DFT results

GGA-PBEsol predicts that V2Co3 (P2_1/m, #11) has a lattice constant a of 4.292 Å, a unit-cell edge length b of 4.045 Å, a cell parameter along the c axis of 6.720 Å, a density ρ of 8.368 g cm⁻³, a mean distance to the closest neighbouring atom of 2.361 Å and a mean Co–neighbor distance (12 nearest neighbors) of 2.495 Å. GGA-PBEsol gives neutral V(As) (7-fold site) in Sc3As2 (Pnma, #62) (40-atom cell) an electronic DOS in a window of about ±0.4 eV centered on the Fermi energy of 0.870 states/eV per atom. GGA-PBEsol gives quadruple perovskite YFe4Cu3O12 (Im-3, #204) an electronic DOS in a window of about ±0.4 eV centered on the Fermi energy of 0.634 states/eV per atom, a spin polarisation near the Fermi level of -33.88 % and a max. atomic spin moment ms of 1.244 μB. GGA-PBEsol gives Co(Ni) in FeNiAu2 (P4mm, #99) (1 in 8) an electronic DOS in a window of about ±0.4 eV centered on the Fermi energy of 0.764 states/eV per atom, a spin polarisation near the Fermi level of -56.44 %, a net spin magnetization integrated over the cell of 27.94 μB and a max. atomic spin moment ms of 2.811 μB. r2SCAN+D3(BJ) gives neutral V(In) (site 2 of 2) in YSc2In3N6 (P4/mmm, #123) (48-atom cell) (remark: doubtful: the moment doesn't fit the electron count, so bands are partly filled on this k-mesh) a net spin magnetization integrated over the cell of 2.561 μB and a max. atomic spin moment ms of 0.280 μB. SOGGA gives Na5AuBr3Cl (Cm) a mean atomic volume of 25.0 Å³/atom. GGA-PBEsol gives In(Ru) in Ba2LaRuO6 (R-3, #148) (1 in 4) (remark: not the ground state) a net spin magnetization integrated over the cell of 7 μB and a max. atomic spin moment ms of 1.296 μB. HSE gives the (11-20) surface of ScAuSi (P-6m2, #187) (6.3 Å film) (remark: doubtful: it includes the strain energy of another functional's geometry) a surface energy γ of 1.58 J/m². PET-OMat-S (machine-learned potential) predicts that Hf4Cu4Ge2Si2BiSb3 (Fmm2, #42) has a shear sound speed (polycrystalline) of 1.949 km/s and a Debye temperature from elastic constants of 245.2 K. r²SCAN predicts that YPdTl (P31m, #157) has an electronic DOS in a window of about ±0.4 eV centered on the Fermi energy of 0.582 states/eV per atom. r2SCAN+rVV10 predicts that Sn4S2OSe3Te2 (Pm, #6) (remark: doubtful: the cell and its end members may not have kept one structure) has an energy of mixing ΔE_mix (reference states: Sn4S3Se3Te2 and Sn4O3Se3Te2, both in space group Pm) of 24.68 meV/atom. GGA-PBEsol gives BaSrCaLaTe4 (P2/m, #10) a formation energy of -1.67 eV per atom. HSE predicts that neutral V(S) (site 1 of 2) in a sheet of ZrS2Br2 (30-atom cell) (remark: doubtful) has an ionization energy of 6.94 eV. HSE gives the (110) surface of CoNiCu (P4mm) (5.2 Å film) an E_vac − EF of 4.26 eV. GGA-PBEsol gives NiPtAl (Pnma, #62) a mean atomic volume of 12.9 Å³/atom. r2SCAN+rVV10 predicts that Mg3BN3 (P4/mmm, #123) has an onset of the high-absorption region (α ≥ 10/μm) of 3.778 eV, a power reflection coefficient at 589 nm of 13.76 %, an optical constant n at 589 nm of 2.168, a 589 nm extinction coefficient of 0.138, an optical constant n at 193 nm of 2.304 and a 193 nm extinction coefficient of 0.756.